According to r²SCAN, a titanium interstitial defect in monoclinic zirconia (remark: this charge state isn't settled) has a closest titanium–oxygen distance, charge state 0 of 2.02 Å.